With DFT (r2SCAN), we obtain for the (0001) surface of CoNi (space group R-3m, rhombohedral) a DFT-r2SCAN adsorption energy of atomic oxygen of -0.39 eV, a DFT-r2SCAN adsorption energy of atomic carbon of 2.29 eV and a r²SCAN adsorption energy difference ΔE_C* − ΔE_O* of 2.682 eV. With DFT (r2SCAN), we obtain for the (10-10) surface of Ta2Co3Si (space group P63/mmc, hexagonal) (slab: large) a DFT-r2SCAN adsorption energy of atomic oxygen of -1.975 eV. Calculations on the (113) surface of Ti2AlSi3 (space group Amm2) (slab: large) with DFT (r2SCAN) yield a DFT-r2SCAN adsorption energy of atomic oxygen of -1.918 eV. Calculations on the (0001) surface of hexagonal iron monostannide with DFT (r2SCAN) yield a DFT-r2SCAN adsorption energy of atomic oxygen of -0.602 eV. Calculations on the (11-20) surface of Nb2Mn3Si (space group P63/mmc, hexagonal) with DFT (r2SCAN) yield a DFT-r2SCAN adsorption energy of atomic oxygen of -2.47 eV, a DFT-r2SCAN adsorption energy of atomic nitrogen of -2.46 eV and a r²SCAN adsorption energy difference ΔE_N* − ΔE_O* of 0.008 eV. Calculations on the (100) surface of CuTe2 (copper ditelluride) (space group Pa-3, cubic) with DFT (r2SCAN) yield a DFT-r2SCAN adsorption energy of atomic oxygen of 1.561 eV, an OOH adsorption energy (r2SCAN) of 4.38 eV and a r2SCAN adsorption energy of O relative to that of OOH of -2.82 eV. With DFT (r2SCAN), we obtain for the (01-11) surface of Pt2Al3 (space group P-3m1, trigonal) a DFT-r2SCAN adsorption energy of atomic oxygen of -0.30 eV, a CO adsorption energy (r2SCAN) of -0.94 eV and a r2SCAN adsorption energy of O relative to that of CO of 0.634 eV. With DFT (r2SCAN), we obtain for the (111) surface of τ-Co23B6 a DFT-r2SCAN adsorption energy of atomic oxygen of -0.582 eV.